Sr4CaO5 (I4/m); r2SCAN; phononic thermal conductivity κph parallel to the crystallographic a axis at 300 K from the BTE at the r2SCAN level: 6.40 W/(m K); BTE-calculated b-direction phonon thermal conductivity κph at 300 K in r2SCAN: 6.40 W/(m K); c-axis phonon thermal conductivity κph at T = 300 K (Boltzmann transport equation, r²SCAN meta-GGA): 6.60 W/(m K); mean free path above which phonons carry half of the heat at 300 K (Boltzmann transport, r²SCAN): 76.8 nm; mean κ_lat at 300 K with no phonon–isotope scattering (r2SCAN phonon BTE): 6.48 W/(m K); Γ_4ph/Γ_total of heat-carrying phonons at 300 K (r2SCAN, BTE): 8.9 %
chalcopyrite LiGaTe2 (#122); r2SCAN+rVV10; phononic thermal conductivity κph parallel to the crystallographic a axis at 300 K from the BTE at the r2SCAN level: 5.28 W/(m K); BTE-calculated b-direction phonon thermal conductivity κph at 300 K in r2SCAN: 5.28 W/(m K); c-axis phonon thermal conductivity κph at T = 300 K (Boltzmann transport equation, r²SCAN meta-GGA): 7.19 W/(m K); mean free path above which phonons carry half of the heat at 300 K (Boltzmann transport, r²SCAN): 104.6 nm; mean κ_lat at 300 K with no phonon–isotope scattering (r2SCAN phonon BTE): 6.09 W/(m K); Γ_4ph/Γ_total of heat-carrying phonons at 300 K (r2SCAN, BTE): 20.0 %
MgBeTe2 (#122); r2SCAN+rVV10; phononic thermal conductivity κph parallel to the crystallographic a axis at 300 K from the BTE at the r2SCAN level: 15.97 W/(m K); BTE-calculated b-direction phonon thermal conductivity κph at 300 K in r2SCAN: 15.97 W/(m K); c-axis phonon thermal conductivity κph at T = 300 K (Boltzmann transport equation, r²SCAN meta-GGA): 14.19 W/(m K); mean free path above which phonons carry half of the heat at 300 K (Boltzmann transport, r²SCAN): 91.6 nm; mean κ_lat at 300 K with no phonon–isotope scattering (r2SCAN phonon BTE): 17.45 W/(m K); Γ_4ph/Γ_total of heat-carrying phonons at 300 K (r2SCAN, BTE): 13.7 %
LaGaSe2 (#6); r2SCAN+rVV10; phononic thermal conductivity κph parallel to the crystallographic a axis at 300 K from the BTE at the r2SCAN level: 3.47 W/(m K); BTE-calculated b-direction phonon thermal conductivity κph at 300 K in r2SCAN: 3.42 W/(m K); c-axis phonon thermal conductivity κph at T = 300 K (Boltzmann transport equation, r²SCAN meta-GGA): 3.96 W/(m K); mean free path above which phonons carry half of the heat at 300 K (Boltzmann transport, r²SCAN): 27.9 nm; mean κ_lat at 300 K with no phonon–isotope scattering (r2SCAN phonon BTE): 3.60 W/(m K); Γ_4ph/Γ_total of heat-carrying phonons at 300 K (r2SCAN, BTE): 5.8 %
scheelite LuVO4; r2SCAN; phononic thermal conductivity κph parallel to the crystallographic a axis at 300 K from the BTE at the r2SCAN level: 6.73 W/(m K); BTE-calculated b-direction phonon thermal conductivity κph at 300 K in r2SCAN: 6.73 W/(m K); c-axis phonon thermal conductivity κph at T = 300 K (Boltzmann transport equation, r²SCAN meta-GGA): 5.42 W/(m K); mean free path above which phonons carry half of the heat at 300 K (Boltzmann transport, r²SCAN): 34.2 nm; mean κ_lat at 300 K with no phonon–isotope scattering (r2SCAN phonon BTE): 6.30 W/(m K); Γ_4ph/Γ_total of heat-carrying phonons at 300 K (r2SCAN, BTE): 2.9 % [experimental value: LuVO4 (zircon type, I41/amd): thermal conductivity 7.96 W/(m K) (along a), thermal conductivity 9.77 W/(m K) (along c)]
Sr4Cu2O7 (P21/c); r2SCAN; phononic thermal conductivity κph parallel to the crystallographic a axis at 300 K from the BTE at the r2SCAN level: 4.54 W/(m K); BTE-calculated b-direction phonon thermal conductivity κph at 300 K in r2SCAN: 3.51 W/(m K); c-axis phonon thermal conductivity κph at T = 300 K (Boltzmann transport equation, r²SCAN meta-GGA): 3.79 W/(m K); mean free path above which phonons carry half of the heat at 300 K (Boltzmann transport, r²SCAN): 35.1 nm; mean κ_lat at 300 K with no phonon–isotope scattering (r2SCAN phonon BTE): 3.98 W/(m K); Γ_4ph/Γ_total of heat-carrying phonons at 300 K (r2SCAN, BTE): 6.4 %
Y6WO12 (#148); r2SCAN; phononic thermal conductivity κph parallel to the crystallographic a axis at 300 K from the BTE at the r2SCAN level: 4.09 W/(m K); BTE-calculated b-direction phonon thermal conductivity κph at 300 K in r2SCAN: 4.09 W/(m K); c-axis phonon thermal conductivity κph at T = 300 K (Boltzmann transport equation, r²SCAN meta-GGA): 5.41 W/(m K); mean free path above which phonons carry half of the heat at 300 K (Boltzmann transport, r²SCAN): 42.6 nm; mean κ_lat at 300 K with no phonon–isotope scattering (r2SCAN phonon BTE): 4.53 W/(m K); Γ_4ph/Γ_total of heat-carrying phonons at 300 K (r2SCAN, BTE): 8.1 %
BaMgO2 (#152); r2SCAN; phononic thermal conductivity κph parallel to the crystallographic a axis at 300 K from the BTE at the r2SCAN level: 4.19 W/(m K); BTE-calculated b-direction phonon thermal conductivity κph at 300 K in r2SCAN: 4.19 W/(m K); c-axis phonon thermal conductivity κph at T = 300 K (Boltzmann transport equation, r²SCAN meta-GGA): 4.40 W/(m K); mean free path above which phonons carry half of the heat at 300 K (Boltzmann transport, r²SCAN): 68.4 nm; mean κ_lat at 300 K with no phonon–isotope scattering (r2SCAN phonon BTE): 4.28 W/(m K); Γ_4ph/Γ_total of heat-carrying phonons at 300 K (r2SCAN, BTE): 7.1 %